Calculated properties

Cd3SSeTe (Imm2)
functional: Stillinger-Weber (force field)
volume per atom: 29 A^3/atom

rock salt TiN
functional: SCAN+rVV10
electronic density of states near the Fermi level (within about 0.2 eV): 0.402 states/eV per atom
Fermi-surface average of v_F: 7.374 10⁵ m/s